First-principles data

## cubic antiperovskite SnSr3O
PBEsol results
wavenumber of the lowest-lying optical phonon at the Brillouin zone centre (negative if imaginary): 83.83 cm-1

## In2CrY6N3 in #12
PBEsol+SOC results
N(E) within ~0.4 eV of E_F: 0.613 states/eV per atom
highest spin magnetic moment among all atomic sites: 3.773 Bohr magnetons
magnitude of the largest atomic orbital magnetic moment: 0.021 Bohr magnetons